Simulation summary

Crystal, Case, Functional, Remark, Result
cyclo[C(C(CH2)(CH3))CHCHC(CH3)CHCH]* + O* → cyclo[C(C(CH)(CH3))CHCHC(CH3)CHCH]* + OH* on Ru(0001), -, optB88-vdW//rev-vdW-DF2, not checked against measurements, reaction energy (each species adsorbed separately) 0.55 eV
reaction cyclo[C(CHCH3)CHCHCHCH]* → cyclo[C(CHCH2)CHCHCHCH]* + H* on Al-terminated RuAl(100), -, rev-vdW-DF2, not checked against measurements, reaction energy (each species adsorbed separately) 0.49 eV
Cu2O(100) with 5.6 bridging OH/nm² (model of native copper oxide), "reaction O-H* + AlMe3 → O-AlMe2* + CH4 (AlMe3 = trimethylaluminium), slab cell with a surface area of 1.43 nm²", optB88-vdW//r2SCAN+rVV10, not checked against measurements, "reaction energy (from the separated reactants to the adsorbed products) -2.33 eV; reaction energy (from the separated reactants to the separated products) -2.03 eV; reaction energy (from the separated reactants to the separated products, with the surface annealed) -2.28 eV; desorption energy of the gaseous product 0.29 eV"
OH-terminated α-cristobalite SiO2(101) with 4.9 OH nm⁻² as single silanols, "reaction O-AlMe2* + OH → O-AlMe(OH)* + Me (ligand's substitution by a radical; following O-H* + AlMe3 → O-AlMe2* + CH4; the grafted Al is bonded to one O and one OH of the surface), lateral cell size 1.63 nm²", r2SCAN+rVV10, not checked against measurements, "reaction energy (from the separated reactants to the separated products) -2.36 eV; reaction energy (from the separated reactants to the separated products, at the best site found) -2.49 eV; reaction energy (from the separated reactants to the adsorbed products, before desorption) -2.55 eV; desorption energy of the gaseous product 0.20 eV"